| compound | system | theory | remark | ETS(covered) − ETS(clean), both relative to the gas phase [eV] |
|---|---|---|---|---|
| the reaction NH3* → NH2* + H* on Rh(211) precovered with 9.4 NH per nm² | 1.07 nm² cell | optB88-vdW//rev-vdW-DF2 | the same calculation in rev-vdW-DF2 missed its lab check on clean surfaces' barriers; it binds differently on the clean surface | 0.88 |